When Hf0.25Zr0.75O2:Ba (3.12 cat%) in the monoclinic P21/c phase with compensating V_O on 1.56% of sites (unstressed, disorder represented by a single Zr24Hf7BaO63 quasirandom cell) is calculated with r2SCAN+rVV10, the mean Z* of Ba is 2.90 e, the mean Z* of Zr is 5.25 e, the mean Z* of Hf is 5.22 e and the mean Z* of O is -2.63 e.